PBE predicts that rhombohedral ordered Cd$_{0.2}$Mg$_{0.8}$S$_{0.8}$Te$_{0.2}$ (R3m) has a ΔE$_{f}$ of -1.16 eV/atom.